Calculated properties

We ran SCAN on BaSr3Si2 [Pmn21] and found that its theoretical density is 3.69 g/cm^3.
When the (2-1-16) surface of NaSbF6 [R-3] is calculated with r2SCAN, the γ$_{surf}$ is 0.22 J/m².
We ran r2SCAN on Mn$_3$Fe [Immm, #71] and found that its density of states at the Fermi level is 0.75 per eV per atom.
When LiVWO6 [P-1] is calculated with r2SCAN+rVV10, the shear modulus is 45 GPa and the elastic modulus is 114 GPa.
When RaRhCuH$_6$ [P1, #1] is calculated with r2SCAN, the average volume per atom is 12.6 Å^3/atom.
We ran r2SCAN+rVV10 on Au2MoS4 [C2/m] and found that its average volume per atom is 20.3 Å^3/atom.
We ran PET-OMat, harmonic, on a structure that the potential relaxed and DFT didn't on IrMoO$_5$ [P$\bar{1}$, #2] and found that its lowest Γ-point optical phonon frequency from a machine-learned potential (negative if imaginary) is 27 cm-1, its maximum phonon frequency at Γ from a machine-learned interatomic potential (no NAC) is 925 cm-1, its minimum phonon frequency over cell-doubling q-points with a machine-learned interatomic potential (negative values denote imaginary frequencies) is 11 cm-1, its wavenumber of the largest imaginary mode from a machine-learned force field (written as negative, 0 if absent) is 0 cm-1, its phonon ω$_{max}$ (MLIP) is 965 cm-1 and its first moment of the normalised phonon DOS from a machine-learned potential is 391 cm-1.
When Ba$_4$TiTa$_3$O$_{12}$ [P4/mmm, #123] is calculated with PBEsol, the shear modulus is 105 GPa and the elastic modulus is 266 GPa.
When Sr$_3$YScAs$_4$ [Pnma, #62] is calculated with r2SCAN, the average volume per atom is 29.6 Å^3/atom.
We ran r2SCAN+rVV10 on RhP (rhodium monophosphide) [Pbca, #61] and found that its net spin moment is 0.00 μB per atom.
When the Mn$_2$GaC(10$\bar{1}$0) surface [P6$_3$/mmc, #194] is calculated with r2SCAN, the γ$_{surf}$ is 1.44 J/m².
When NbGe$_3$ [P2$_1$/c, #14] is calculated with r2SCAN, the theoretical density is 6.80 g/cm^3, the energy relative to the most stable decomposition products is 89 meV atom⁻¹, the cohesive energy is 4.68 eV/atom and the density of states at the Fermi level is 0.18 per eV per atom.
When Pt$_2$TiSiS$_6$ [Cmc2$_1$, #36] is calculated with r2SCAN+rVV10, the formation energy per atom is -0.84 eV/atom.
When Mn$_2$SiO$_6$ [Pnnm, #58] is calculated with HSE06, the formation energy per atom is -1.98 eV/atom.
When ordered Ta$_{0.5}$Nb$_{0.5}$Os$_3$ [P$\bar{6}$m2, #187] is calculated with r2SCAN, the formation energy per atom is -0.10 eV/atom.
When β-PbO [Pbcm] is calculated with r2SCAN+rVV10, the formation energy per atom is -1.27 eV/atom. Experimentally, it has a formation enthalpy of -217 kJ/mol (yellow, 298 K).